Sr$_{3}$CaBi$_{12}$ in Pm, monoclinic
functional: r2SCAN+rVV10
formation energy: -0.5 eV/atom

Ag$_{15}$B$_{16}$BrO$_{32}$ in P1, triclinic
functional: r2SCANh
formation energy: -1.6 eV/atom